formula, case, functional, remark, bonded C–H distance [Å], C-C bond length (min) [Å], d_max(C–C) [Å], bonded C–Hf distance [Å], perpendicular height above the outermost heavy atom of the adsorbate-free substrate [Å]
"SiO2(101) (α-cristobalite, single SiOH: 4.9 nm⁻²)", "C atom (in C5H7HfO2; bonded to H, 2 C and Hf; one of 5 alike) of the adsorbed product of the step O-Hf(C5H5)(NMe2)(OH)* + H2O → O-Hf(C5H5)(OH)2* + HNMe2 (earlier: HfCp(NMe2)3 binds at O-H and loses NMe2 as HNMe2, then H2O replaces the grafted group's NMe2 with OH, releasing HNMe2), coverage 0.61 per nm²", r2SCAN+rVV10, the product may have lower forms, 1.08, 1.41, 1.42, 2.51, 2.9